Computed values

formula  space group  experiment  theory  remark  result
orthorhombic palladium diselenide (001) covered by antiferroelectric lead zirconate (001)  -  -  r2SCAN+rVV10 with HSE06 band edges  -  valence band offset Ev(PbZrO3) − Ev(PdSe2) -0.765 eV
hexagonal palladium monotelluride (0001)/tetragonal Ba2OTe(001) interface  -  -  r2SCAN+rVV10  this method failed a lab check: work of separation  work of separation (WoS) 0.493 J/m²
junction between GaSb0.125As0.875 and Ga0.5625Al0.4375As grown on AlAs0.875Sb0.125(001)  -  -  HSE06+SOC  -  conduction band offset Ec(Al0.4375Ga0.5625As) − Ec(GaAs0.875Sb0.125) 0.405 eV; valence band offset Ev(GaAs0.875Sb0.125) − Ev(Al0.4375Ga0.5625As) 0.376 eV; calculated band gap Eg of GaSb0.125As0.875 0.956 eV; calculated band gap Eg of Ga0.5625Al0.4375As 1.74 eV
Sc8CN3  R-3m  -  r2SCAN+rVV10  -  r2SCAN+rVV10 work of adhesion to MgO(001) 0.53 J/m²; interface energy γ_int on MgO(001) from r²SCAN+rVV10 2.32 J/m²; ratio of work of adhesion to work of cohesion for the interface with MgO(001) (DFT, r2SCAN+rVV10) 0.17
orthorhombic rhodium(III) sulfide (010) covered by hexagonal SrTa4O11(10-12)  -  -  r2SCAN+rVV10 with HSE06 band edges  -  valence band offset Ev(SrTa4O11) − Ev(Rh2S3) -1.64 eV; conduction band offset Ec(SrTa4O11) − Ec(Rh2S3) 2.13 eV
cubic copper tantalum selenide (110) covered by cubic indium antimonide (110)  -  -  r2SCAN+rVV10 with HSE06 band edges  -  valence band offset Ev(InSb) − Ev(Cu3TaSe4) 0.902 eV; conduction band offset Ec(InSb) − Ec(Cu3TaSe4) -1.40 eV
arsenopyrite-type FeAsTe  -  -  DFT (r2SCAN)  -  shear modulus of elasticity 99 GPa; modulus of elasticity 232 GPa
P6/mmm NbB2(0001) on C2/m As2Te3(100)  -  -  r2SCAN+rVV10  this method failed a lab check: work of separation  work of separation (WoS) 3.15 J/m²
tetragonal NbPd3(001)/cubic AuZn(100) interface, lattice match 3  -  -  r2SCAN+rVV10  -  work of separation (WoS) 3.50 J/m²; minimum interfacial distance 2.56 Å; work function difference (NbPd3 minus AuZn) 0.353 eV
tetragonal rubidium tetrafluoroaluminate (111) covered by monoclinic Cs2PaF7(20-1), lattice match 2  -  -  r2SCAN+rVV10 with HSE06 band edges  -  valence band offset Ev(Cs2PaF7) − Ev(RbAlF4) 0.162 eV; conduction band offset Ec(Cs2PaF7) − Ec(RbAlF4) -3.65 eV
rhombohedral sodium lutetium sulfide (10-14) covered by orthorhombic InSbS3(001)  -  -  r2SCAN+rVV10 with HSE06 band edges  -  valence band offset Ev(InSbS3) − Ev(NaLuS2) -0.353 eV; conduction band offset Ec(InSbS3) − Ec(NaLuS2) -1.45 eV
palmierite-type Ba3P2O8(0001) covered by trigonal selenium(10-10)  -  -  r2SCAN+rVV10 with HSE06 band edges  -  valence band offset Ev(Se) − Ev(Ba3P2O8) 0.851 eV; conduction band offset Ec(Se) − Ec(Ba3P2O8) -4.63 eV
P4/nmm InBi(001) on Pm-3m Ca3PN(100)  -  -  r2SCAN+rVV10 with HSE06 band edges  this method failed a lab check: a barrier's change between two metals on one substrate  n-type Schottky barrier 1.31 eV; p-type Schottky barrier 0.313 eV
1L-MoSSe (S side down)/vanadium disulfide  -  -  r2SCAN+rVV10 with HSE06 band edges  this method failed a lab check: a barrier's change between two contacts, against spectra  n-type Schottky barrier 1.11 eV; p-type Schottky barrier 0.839 eV
face-centered cubic aluminum(111)/orthorhombic zinc monoantimonide (010) interface, lattice match 3  -  -  r2SCAN+rVV10  -  minimum interfacial distance 2.57 Å; interface dipole (ID) -0.272 eV
Pm-3n Mo3Ga(100) on Fm-3m NbN(100)  -  -  r2SCAN+rVV10  -  work of separation (WoS) 2.84 J/m²; minimum interfacial distance 2.10 Å; work function difference (Mo3Ga minus NbN) 0.976 eV
P21/c Ca3WO6(010) on F-43m GaAs(110)  -  -  r2SCAN+rVV10  -  work of separation (WoS) 1.25 J/m²; minimum interfacial distance 1.88 Å; interface dipole (ID) -1.43 eV
orthorhombic nickel monosilicide (001) on a calcium ferrite-type strontium indate (001) substrate  -  -  r2SCAN+rVV10 with HSE06 band edges  this method failed a lab check: a barrier's change between two metals on one substrate  n-type Schottky barrier 0.317 eV; p-type Schottky barrier 3.17 eV
cubic gallium arsenide (110) covered by orthorhombic SrGd2O4(001)  -  -  r2SCAN+rVV10 with HSE06 band edges  4f levels left out  valence band offset Ev(SrGd2O4) − Ev(GaAs) -2.88 eV; conduction band offset Ec(SrGd2O4) − Ec(GaAs) 0.900 eV
face-centered cubic lead(111)/monoclinic manganese phosphorus trisulfide (001) interface  -  -  r2SCAN+rVV10  -  minimum interfacial distance 3.51 Å; interface dipole (ID) -0.489 eV
Y-Fe-Co compound Y2FeCo2  Immm, No. 71  -  DFT (r2SCAN)  -  E_f -0.08 eV/atom
titanium dioxide (110) (P4_2/mnm) covered by rhombohedral RbTmO2(0001)  -  -  r2SCAN+rVV10 with HSE06 band edges  4f levels left out  valence band offset Ev(RbTmO2) − Ev(TiO2) 2.18 eV; conduction band offset Ec(RbTmO2) − Ec(TiO2) 3.92 eV
R-3m Ba3As2O8(01-12) on R-3m RbErS2(10-14)  -  -  r2SCAN+rVV10 with HSE06 band edges  4f levels left out  valence band offset Ev(Ba3As2O8) − Ev(RbErS2) -2.89 eV; conduction band offset Ec(Ba3As2O8) − Ec(RbErS2) 0.217 eV
1L-lanthanum oxychloride/1L-bismuth oxyiodide  -  -  r2SCAN+rVV10  -  adhesion energy 10.5 meV/Å^2; d_int 3.53 Å; interfacial dipole shift -0.00569 eV
hexagonal holmium(10-10)/hexagonal tungsten carbide (10-10) interface  -  -  r2SCAN+rVV10  -  work of separation (WoS) 4.08 J/m²; minimum interfacial distance 2.40 Å; work function difference (Ho minus WC) -1.95 eV
S-ended Ti2SC(0001)/tungsten(110) interface  -  -  r2SCAN+rVV10  -  interfacial cleavage energy 3.13 J/m²; work of adhesion (capped at twice the metal surface energy) 3.13 J/m²; angle of contact 102 °; metal–substrate distance 1.85 Å
mullite-type Bi2Al4O9(100)/orthorhombic Bi2GeO5(100) interface, lattice match 2  -  -  r2SCAN+rVV10  -  work of separation (WoS) 0.911 J/m²; minimum interfacial distance 1.81 Å; interface dipole (ID) -1.47 eV
1L-ZrSSe/1L-hafnium nitride iodide  -  -  r2SCAN+rVV10 with HSE06 band edges  -  conduction band offset Ec(ZrSSe) − Ec(HfNI) -1.06 eV
HfCuSiAs(112) slab  P4/nmm, No. 129  -  DFT (r2SCAN)  -  vacuum work function 4.45 eV
film of erbium on zinc sulfide (110)  -  -  r2SCAN with HSE06 band edges  this method failed a lab check: a barrier's change between two contacts on one III–V crystal; this method failed a lab check: a barrier's change between two nitrides or other such compounds on Si or Ge; 4f levels left out  n-type Schottky barrier 0.614 eV; p-type Schottky barrier 2.74 eV
1L-WTeS/1L-phosphorene  -  -  HSE06 with r2SCAN's spin-orbit shift  -  calculated band gap Eg of phosphorene 1.55 eV; calculated band gap Eg of WTeS 1.65 eV
chalcopyrite CdSiAs2  I-42d, No. 122  density 5.12 g/cm³ (chalcopyrite, from lattice constants)  r2SCAN+rVV10  -  calculated density 5.09 g/cm^3; formation energy with respect to competing phases -49 meV/atom; atomization energy per atom 3.26 eV/atom